{"compound": "tetragonal MgNiPt2", "space_group": "P4/mmm, tetragonal", "system": "NSP calculation", "method": "hybrid DFT (HSE06)", "remark": "doubtful: it includes the strain energy of another functional's geometry", "ΔE relative to the ferromagnetic (FM) start [meV per Ni atom]": 594.6}
{"compound": "cubic NiPt7", "space_group": "Fm-3m, cubic", "system": "NSP calculation", "method": "DFT-LDA", "remark": "doubtful: it includes the strain energy of another functional's geometry", "ΔE relative to the ferromagnetic (FM) start [meV per Ni atom]": 30.86}
{"compound": "NiAg", "space_group": "Pmma", "system": "spins alternating (100) planes", "method": "TM", "remark": "doubtful: it includes the strain energy of another functional's geometry", "ΔE relative to the ferromagnetic (FM) start [meV per Ni atom]": 11.21}